Relaxed structures from a DFT study of one Ca atom on free-standing monolayer h-BN with a four-atom hole (one N and its three neighbours) whose 6 rim atoms each carry one H

They can include metastable forms and reference structures, such as a clean host or a free molecule. Learned potentials proposed many of the starting structures, and made any amorphous part.

A slab (B33CaH6N35), relaxed in r2SCAN+rVV10:
75
Lattice="14.9964 0 0 -7.4982 12.9873 0 0 0 14" pbc="T T F"
H 1.243 1.416 4.952
N 1.247 2.319 5.396
H 13.707 1.271 5.476
N -1.27 2.256 5.686
B -0.017 2.95 5.678
B 2.501 2.914 5.781
N 3.737 2.153 5.943
N -0.005 4.349 6.011
N 2.502 4.334 6.028
B 3.766 0.722 6.138
B 4.997 2.877 6.091
B 12.495 2.88 6.09
B 1.248 5.056 6.084
B 6.258 0.712 6.192
N 6.247 2.154 6.175
N 4.999 4.317 6.17
N 12.495 4.321 6.21
B -1.255 5.048 6.173
B 3.749 5.043 6.178
N 1.248 6.487 6.234
H 7.939 11.274 6.166
N -2.494 12.977 6.184
B 8.752 0.707 6.326
N 8.753 2.15 6.318
N 11.272 2.136 6.34
B 7.502 2.873 6.267
B 10.013 2.864 6.332
N 7.498 4.315 6.312
N 10.001 4.31 6.333
B 6.248 5.037 6.307
B 11.249 5.035 6.329
N -1.252 6.484 6.284
N 3.746 6.479 6.31
B -0.003 7.204 6.284
B 2.496 7.201 6.317
N -0.004 8.645 6.329
B -1.251 9.365 6.333
N -6.189 10.776 6.271
N -3.729 10.796 6.326
N -1.247 10.81 6.303
B -4.972 11.5 6.304
B -2.488 11.53 6.279
B 0.001 11.531 6.305
N 0.002 12.975 6.257
H 1.679 0.453 6.37
B 8.749 5.035 6.366
N 6.245 6.477 6.437
N 8.743 6.479 6.442
N 11.247 6.476 6.392
B -2.501 7.198 6.354
B 4.992 7.197 6.438
B 9.997 7.194 6.444
N -2.498 8.639 6.359
N 2.49 8.639 6.404
N 9.998 8.637 6.449
B -3.746 9.352 6.376
B 1.244 9.364 6.369
N 1.242 10.807 6.37
N -4.938 12.944 6.403
N 2.493 12.971 6.446
B 7.492 7.205 6.514
B 3.732 9.354 6.546
B 8.743 9.354 6.466
B 2.486 11.527 6.479
B 11.24 0.703 6.585
N 4.982 8.63 6.585
N 7.488 8.653 6.642
N 3.716 10.793 6.623
B 6.217 9.343 6.823
B 4.925 11.498 6.964
N 4.896 12.932 6.98
N 6.108 10.725 7.207
H 13.224 0.442 7.27
H 6.895 11.182 7.645
Ca 2.295 0.199 9.049

A slab (B33CaH6N35), relaxed in r2SCAN+rVV10:
75
Lattice="14.9964 0 0 -7.4982 12.9873 0 0 0 14" pbc="T T F"
H 1.27 1.337 5.14
H 13.71 1.243 5.505
N 1.256 2.287 5.475
N -1.264 2.228 5.722
B -0.005 2.908 5.728
B 2.515 2.876 5.872
N 3.741 2.123 6.044
B 12.494 2.845 6.134
N 2.51 4.304 6.098
B 3.758 0.677 6.206
B 6.257 0.674 6.227
N 6.251 2.12 6.24
B 4.998 2.841 6.177
N 0.006 4.297 6.157
B -1.257 5.017 6.243
B 1.267 5.026 6.161
N -2.488 12.94 6.207
B 7.504 2.838 6.33
N 5.005 4.285 6.255
N 12.499 4.287 6.263
B 3.762 5.013 6.251
N -1.247 6.448 6.329
N 1.255 6.453 6.284
B 0.003 7.172 6.327
N -1.239 10.773 6.316
H 7.954 11.245 6.3
B -2.485 11.495 6.3
B 0.006 11.496 6.321
N 0.008 12.939 6.281
B 8.755 0.671 6.357
N 8.758 2.116 6.364
N 11.276 2.102 6.376
B 10.015 2.83 6.381
N 7.503 4.281 6.39
N 10.005 4.277 6.395
B 6.254 5.004 6.391
B 8.752 5.002 6.443
B 11.248 5.004 6.389
N 3.754 6.448 6.377
B -2.498 7.167 6.403
B 2.506 7.17 6.369
N -2.492 8.604 6.4
N 0.002 8.609 6.357
N 2.497 8.606 6.446
B -3.741 9.323 6.439
B -1.246 9.331 6.357
B 1.251 9.331 6.397
N -6.182 10.745 6.443
N -3.72 10.76 6.373
N 1.249 10.772 6.391
B -4.963 11.48 6.406
N -4.937 12.905 6.393
N 6.251 6.444 6.526
N 8.749 6.446 6.534
N 11.252 6.443 6.456
B 5 7.164 6.518
B 10.001 7.164 6.53
N 10.004 8.604 6.549
B 2.492 11.491 6.509
N 2.499 12.935 6.473
B 11.244 0.666 6.619
B 7.498 7.173 6.612
B 3.738 9.321 6.602
B 8.75 9.326 6.598
H 1.721 0.407 6.657
N 4.986 8.597 6.665
N 3.721 10.759 6.671
N 7.492 8.618 6.758
B 6.22 9.308 6.922
B 4.926 11.465 7.026
N 4.9 12.899 7.02
H 13.213 0.418 7.34
N 6.099 10.69 7.306
H 6.892 11.149 7.725
Ca 0.088 3.313 8.86

A slab (B33CaH6N35), relaxed in r2SCAN+rVV10:
75
Lattice="14.9964 0 0 -7.4982 12.9873 0 0 0 14" pbc="T T F"
H 1.952 0.119 5.514
H 1.088 1.627 5.492
H 13.619 1.457 5.981
H 8.068 11.065 6.02
N 1.196 2.336 6.232
N -4.883 12.856 6.263
B 3.781 0.702 6.524
N 3.746 2.163 6.508
B 2.5 2.926 6.507
N -1.281 2.285 6.581
B -0.036 3.009 6.565
N -6.164 10.738 6.623
B -4.915 11.454 6.606
N 5.008 0.001 6.847
B 4.996 2.885 6.766
N 2.505 4.339 6.827
B 6.256 0.725 6.944
N 6.249 2.169 6.9
N 5.002 4.328 6.899
B 3.756 5.057 6.937
B 12.49 2.905 7.049
N -0.004 4.373 6.98
B 1.259 5.07 6.982
N -3.716 10.801 7.021
B -2.481 11.545 7.009
N 7.502 0.006 7.08
B 7.499 2.888 7.053
N 7.501 4.331 7.1
B 6.25 5.051 7.058
N 1.259 6.502 7.137
N 3.755 6.495 7.079
B 2.508 7.221 7.144
B 8.759 9.364 7.086
B 8.752 0.725 7.161
N 8.752 2.168 7.159
B 10.007 2.883 7.23
N -2.496 4.338 7.227
N 10.002 4.329 7.249
B -1.251 5.071 7.178
B 8.749 5.051 7.21
N 6.252 6.495 7.173
B 0.008 7.221 7.234
B 5.003 7.217 7.171
N 2.504 8.66 7.222
B -3.734 9.371 7.21
B -1.242 9.386 7.246
B 1.256 9.384 7.233
N -1.24 10.829 7.155
N 1.253 10.827 7.223
B 0.008 11.55 7.151
N 9.997 0.003 7.291
Ca 0.261 0.167 7.27
N 11.269 2.157 7.27
B 11.25 5.054 7.307
N -1.243 6.504 7.289
N 8.749 6.497 7.264
B -2.493 7.219 7.34
B 7.499 7.224 7.251
B 10.001 7.215 7.323
N -4.99 8.658 7.26
N -2.489 8.66 7.306
N 0.007 8.663 7.253
N 5 8.655 7.305
N 7.501 8.679 7.301
B 3.75 9.379 7.314
B 2.499 11.546 7.309
N -3.745 6.496 7.365
N 3.74 10.818 7.413
B 11.237 0.72 7.481
B 6.239 9.37 7.504
B 4.945 11.515 7.79
N 6.158 10.75 7.934
N 4.894 12.95 7.917
H 13.074 0.446 8.502
H 6.921 11.107 8.508

A slab (B33CaH6N35), relaxed in r2SCAN+rVV10:
75
Lattice="14.9964 0 0 -7.4982 12.9873 0 0 0 14" pbc="T T F"
H 1.308 1.463 5.518
H 13.592 1.537 5.517
N 1.25 2.322 6.06
N -1.277 2.273 6.233
B -0.009 2.983 6.281
H 8.093 11.081 6.295
B 2.507 2.919 6.484
N 3.74 2.164 6.65
B 12.499 2.896 6.739
N 2.508 4.342 6.723
N 0.002 4.358 6.691
B 3.765 0.723 6.801
B 6.262 0.72 6.792
N 6.254 2.164 6.817
B 4.999 2.886 6.772
B 1.258 5.065 6.775
N -2.486 12.983 6.776
N 0.013 12.984 6.849
B 8.759 0.717 6.93
N 8.762 2.16 6.95
B 7.507 2.883 6.918
N -2.492 4.328 6.918
N 5.006 4.328 6.862
B -1.246 5.059 6.868
B 3.757 5.053 6.868
N 1.257 6.497 6.918
N -1.237 10.819 6.93
B -2.482 11.541 6.912
B 0.01 11.541 6.91
Ca 14.776 0.143 7.009
N 11.283 2.145 6.991
B 10.017 2.875 6.992
N 7.506 4.325 6.997
N 10.009 4.32 7.037
B 6.255 5.047 6.997
N -1.243 6.493 6.989
N 3.756 6.49 6.991
B 0.006 7.214 6.966
B 2.506 7.212 6.988
N 0.006 8.656 6.988
B -1.242 9.376 6.994
B 1.254 9.376 7.008
N -6.203 10.795 6.993
N -3.721 10.807 7.012
N 1.255 10.819 6.987
B -4.961 11.523 7.019
N -4.95 12.965 7.049
B 8.755 5.045 7.076
B 11.257 5.044 7.054
N -3.74 6.485 7.14
N 6.253 6.488 7.133
B -2.491 7.208 7.077
B 5.002 7.208 7.12
N -2.489 8.65 7.065
N 2.501 8.652 7.055
B -3.737 9.367 7.1
B 2.496 11.538 7.108
N 2.505 12.982 7.06
B 11.24 0.716 7.243
N 8.752 6.489 7.183
B 7.499 7.215 7.231
B 10.007 7.204 7.209
N -4.988 8.648 7.239
B 3.742 9.366 7.204
B 8.756 9.365 7.223
N 4.992 8.645 7.265
N 3.727 10.807 7.287
N 7.494 8.665 7.362
B 6.222 9.356 7.519
B 4.909 11.504 7.707
H 1.956 0.44 7.753
N 4.891 12.958 7.753
N 6.106 10.742 7.943
H 12.953 0.448 8.477
H 6.878 11.123 8.483

A slab (B33CaH6N35), relaxed in r2SCAN+rVV10:
75
Lattice="14.9964 0 0 -7.4982 12.9873 0 0 0 14" pbc="T T F"
Ca 8.454 10.931 4.957
H 1.244 1.44 6.352
H 13.709 1.328 6.726
N 1.246 2.349 6.793
N -1.272 2.294 7.02
B -0.016 2.986 7.037
B 2.497 2.944 7.179
N 3.73 2.189 7.358
B 12.491 2.914 7.416
N -0.009 4.385 7.381
N 2.497 4.37 7.419
B 3.75 0.751 7.533
B 4.986 2.909 7.489
B -1.259 5.083 7.526
B 1.245 5.091 7.46
N 4.999 0.023 7.553
N 7.495 0.021 7.612
B 6.248 0.745 7.558
N 6.24 2.188 7.56
B 7.494 2.905 7.637
N -2.506 4.355 7.557
N 4.993 4.353 7.567
B 3.743 5.078 7.567
N -1.258 6.52 7.635
N 1.243 6.524 7.603
B -0.008 7.24 7.638
N -6.199 10.804 7.593
N -1.251 10.843 7.646
H 7.927 11.319 7.629
B -2.492 11.567 7.626
B 8.744 0.74 7.675
N 8.747 2.184 7.67
N 11.265 2.17 7.66
B 10.006 2.896 7.67
N 7.492 4.348 7.691
N 9.995 4.344 7.684
B 6.241 5.07 7.696
B 8.743 5.066 7.735
B 11.244 5.067 7.677
N -3.755 6.51 7.746
N 3.742 6.515 7.696
B -2.506 7.232 7.699
B 2.491 7.237 7.69
N -2.505 8.674 7.701
N -0.009 8.681 7.678
B -3.749 9.389 7.721
B -1.256 9.401 7.673
B 1.239 9.4 7.723
N -3.735 10.83 7.674
N 1.238 10.842 7.722
B -4.966 11.555 7.694
B -0.004 11.566 7.651
N -4.948 12.971 7.726
N 9.986 0.018 7.793
H 1.685 0.486 7.829
N 6.24 6.511 7.833
N 8.738 6.512 7.826
B 4.987 7.231 7.827
B 9.992 7.224 7.81
N -5.006 8.67 7.815
N 2.485 8.675 7.774
B 2.481 11.562 7.832
B 11.234 0.739 7.911
B 7.487 7.234 7.911
B 3.726 9.39 7.921
B 8.737 9.376 7.859
N 4.977 8.666 7.976
N 3.711 10.829 7.993
N 7.484 8.687 8.057
B 6.207 9.377 8.22
B 4.918 11.54 8.322
N 4.892 12.971 8.314
H 13.234 0.494 8.52
N 6.096 10.761 8.603
H 6.879 11.216 9.043

A slab (B33CaH6N35), relaxed in r2SCAN+rVV10:
75
Lattice="14.9964 0 0 -7.4982 12.9873 0 0 0 14" pbc="T T F"
Ca 8.488 10.908 4.949
H 1.245 1.451 6.363
H 13.708 1.334 6.743
N 1.246 2.355 6.814
N -1.272 2.298 7.042
B -0.016 2.99 7.064
B 2.497 2.947 7.207
N 3.73 2.19 7.383
B 12.491 2.916 7.443
N -0.009 4.386 7.42
B 4.986 2.909 7.519
N 2.496 4.371 7.458
B 1.244 5.092 7.503
N 4.998 0.023 7.581
B 6.247 0.745 7.592
B 3.749 0.751 7.552
N 6.24 2.188 7.592
N -2.507 4.356 7.591
N 4.993 4.353 7.602
B -1.259 5.084 7.566
B 3.743 5.079 7.606
N -6.199 10.802 7.592
H 7.926 11.315 7.618
N 7.494 0.022 7.651
B 8.744 0.741 7.71
N 8.747 2.184 7.701
N 11.265 2.171 7.686
B 7.494 2.906 7.668
B 10.006 2.897 7.699
N 7.492 4.349 7.722
N 9.994 4.345 7.714
B 6.241 5.07 7.729
B 11.243 5.067 7.71
N -1.258 6.52 7.682
N 1.243 6.524 7.654
N 3.741 6.516 7.74
B -2.506 7.233 7.741
B -0.008 7.24 7.689
B 2.491 7.238 7.739
N -2.505 8.675 7.741
N -0.01 8.681 7.731
B -1.256 9.401 7.719
N -3.735 10.83 7.698
N -1.252 10.844 7.688
B -4.967 11.554 7.703
B -2.493 11.568 7.657
B -0.004 11.567 7.695
N -4.95 12.97 7.731
N 9.986 0.019 7.828
H 1.682 0.485 7.828
B 8.742 5.066 7.764
N -3.756 6.51 7.781
B 9.992 7.224 7.838
N -5.006 8.671 7.839
N 2.485 8.676 7.823
B -3.749 9.389 7.75
B 1.239 9.401 7.774
N 1.238 10.843 7.77
B 11.235 0.74 7.938
N 6.24 6.512 7.865
N 8.738 6.513 7.854
B 4.987 7.232 7.864
B 7.487 7.235 7.937
B 8.737 9.377 7.873
B 2.481 11.563 7.872
N 4.978 8.667 8.011
B 3.726 9.391 7.962
N 3.712 10.83 8.03
N 7.485 8.688 8.076
B 6.209 9.379 8.243
B 4.921 11.542 8.348
N 4.895 12.973 8.335
H 13.238 0.497 8.536
N 6.102 10.765 8.62
H 6.888 11.223 9.051
